r2SCAN+rVV10 on rescaled r2SCAN geometries run on TiB2 (P6/mmm), F trapped at a vacancy of B, F next to 3 Ti and 4 B, including the vacancy's formation, F taken from HF with release of H2, removed B referred to the pure element (remark: not checked against measurements) finished: solution energy (without zero-point energy) = 6.22 eV, solution energy (with zero-point energy from r2SCAN) = 6.19 eV
optB86b-vdW on r2SCAN geometries run on MoN (Pnma, no. 62), point defect K_Mo, chemical-potential range limited by precipitation of the pure elements or by vacancies forming spontaneously, without other compounds as competing phases (remark: not checked against measurements; the perfect host can distort, which makes this less sure) finished: solution energy (Mo-rich, K from bulk K) = 4.02 eV, solution energy (N-rich, K from bulk K) = 2.94 eV
RPBE on r2SCAN geometries run on V atom inserted into amorphous Ru50Zr50, atom relaxed after insertion at the largest voids, unweighted mean over sites (remark: not checked against measurements; a learned potential made the glass) finished: solution energy (against bulk V) = 0.22 eV
r²SCAN run on NiSi2 (Fm-3m), F trapped at a vacancy of Ni, F next to 2 Si, one Si atom moved from its own site to a site of Ni, including the vacancy's formation, F taken from F2 gas, removed Ni referred to the pure element (remark: not checked against measurements) finished: solution energy (without zero-point energy) = 1.28 eV, solution energy (with zero-point energy) = 1.30 eV
r2SCAN on r2SCAN+rVV10 geometries run on amorphous WO3, one Ar atom, at one cell's lowest site, centred 3.17 Å from the nearest atom of the undisturbed glass, closest contact Ar to O 3.24 Å (remark: not checked against measurements; a learned potential made the glass; its cells are open ones, with large voids) finished: solution energy (from the free gas, negative if bound) = -0.11 eV
PBEsol on r2SCAN geometries run on Ta2C (P-3m1, no. 164), point defect Pd_C, chemical-potential range limited by precipitation of the pure elements or by vacancies forming spontaneously, without other compounds as competing phases (remark: not checked against measurements) finished: solution energy (Ta-rich, Pd from bulk Pd) = 4.76 eV, solution energy (C-rich, Pd from bulk Pd) = 6.76 eV
PBEsol on rescaled r2SCAN geometries run on Ta4N5 (I4/m), B trapped at a vacancy of N, the lowest of the inequivalent N sites, B next to 5 Ta, including the vacancy's formation, B taken from B2H6 with release of H2, removed N referred to the pure element (remark: not checked against measurements) finished: solution energy (without zero-point energy) = 2.61 eV, solution energy (with zero-point energy from r2SCAN) = 2.31 eV
r²SCAN run on Ni2Al3 (P-3m1), N trapped at a vacancy of Al, the lowest of the inequivalent Al sites, N next to 4 Al, one Ni atom moved from its own site to a site of Al, including the vacancy's formation, N taken from NH3 with release of H2, removed Al referred to the pure element (remark: not checked against measurements) finished: solution energy (without zero-point energy) = 3.97 eV, solution energy (with zero-point energy) = 3.55 eV
r2SCAN+rVV10 run on glassy ZrSiO4, one Ne atom, lowest-energy site in one cell, centered 2.55 Å from the nearest atom of the pristine glass, shortest contact Ne–O 2.64 Å (remark: not checked against measurements; a learned potential made the glass) finished: solution energy (from the free gas, negative if bound) = -0.09 eV, zero-point correction to the solution energy = 0.02 eV
RPBE on r2SCAN geometries run on Ta2N (P-31m), Na on Ta's site (remark: not checked against measurements) finished: solution energy (against bulk Na and bulk Ta) = 2.39 eV
r2SCAN+rVV10 run on glassy As2Se3, one triplet O2 molecule, lowest-energy site in one cell, centered 2.86 Å from the nearest atom of the pristine glass, shortest contact O–Se 3.15 Å (remark: not checked against measurements; a learned potential made the glass; the search can miss sites where the gas takes an electron or reacts) finished: solution energy (from the free gas, negative if bound) = -0.18 eV, zero-point correction to the solution energy = 0.02 eV
optB86b-vdW on r2SCAN geometries run on WN (Pm-3m, no. 221), point defect Be_W (remark: not checked against measurements) finished: solution energy (against bulk Be and bulk W) = 1.96 eV
PBEsol on r2SCAN geometries run on ZrSi2 (Cmcm, no. 63), point defect Cd_i (remark: not checked against measurements; it pushes an atom of Si off its site) finished: solution energy (against bulk Cd) = 3.73 eV
optB86b-vdW on r2SCAN geometries run on TiN (Fm-3m, no. 225), point defect Ir_i (remark: not checked against measurements) finished: solution energy (against bulk Ir) = 10.70 eV
PBEsol on r2SCAN geometries run on MoSi2 (I4/mmm, no. 139), point defect Hf_Mo (remark: not checked against measurements; may not be converged with the cell's size) finished: solution energy (against bulk Hf and bulk Mo) = 1.06 eV
r²SCAN run on W2C (P-31m), F trapped at a vacancy of C, the lowest of the inequivalent C sites, F next to 6 W and 1 C, including the vacancy's formation, F taken from F2 gas, removed C referred to the pure element (remark: not checked against measurements) finished: solution energy (without zero-point energy) = -0.10 eV, solution energy (with zero-point energy) = -0.09 eV
PBEsol on r2SCAN geometries run on Mo3Si (Pm-3n), Li on Mo's site, rich limits set by the pure elements or spontaneous vacancies, ignoring other compounds (remark: not checked against measurements) finished: solution energy (Mo-rich, Li from bulk Li) = 1.24 eV, solution energy (Si-rich, Li from bulk Li) = 0.75 eV
PBEsol on r2SCAN geometries run on an extra Fe atom in amorphous Si3N4, charge +1, Fermi level at mid-gap, mean over cells' lowest sites (remark: not checked against measurements; a learned potential made the glass; the guest binds to a flaw of the glass in some cells) finished: solution energy (against bulk Fe) = 1.87 eV, solution energy (against a free Fe atom) = -3.79 eV
HSE06 on r2SCAN geometries run on Ni_i in a-SiCN:H ([H] = 21 at.%), net charge 0, mean of per-cell minimum-energy sites (remark: not checked against measurements; the glass is a bond-switching model; the guest binds to a flaw of the glass in some cells; the glass settled further in some cells) finished: solution energy (against a free Ni atom) = -3.07 eV
PBEsol on r2SCAN geometries run on VN (P-6m2), Y on V's site, rich limits set by the pure elements or spontaneous vacancies, ignoring other compounds (remark: not checked against measurements; a structure wasn't relaxed in its final electronic state) finished: solution energy (V-rich, Y from bulk Y) = 3.87 eV, solution energy (N-rich, Y from bulk Y) = 1.11 eV
r²SCAN run on TaSi2 (P6222, no. 180), point defect In_Ta (remark: not checked against measurements) finished: solution energy (against bulk In and bulk Ta) = 5.10 eV
RPBE on r2SCAN geometries run on Mo3Al (Pm-3n, no. 223), point defect Mg_Al, chemical-potential range limited by precipitation of the pure elements or by vacancies forming spontaneously, without other compounds as competing phases (remark: not checked against measurements) finished: solution energy (Mo-rich, Mg from bulk Mg) = 0.90 eV, solution energy (Al-rich, Mg from bulk Mg) = 1.83 eV
optB86b-vdW on r2SCAN geometries run on MoP (P-6m2, no. 187), point defect Cr_i (remark: not checked against measurements) finished: solution energy (against bulk Cr) = 4.66 eV
PBEsol on r2SCAN geometries run on Ni2Si (Pnma), interstitial Sn (remark: not checked against measurements; it pushes an atom of Si off its site) finished: solution energy (against bulk Sn) = 5.07 eV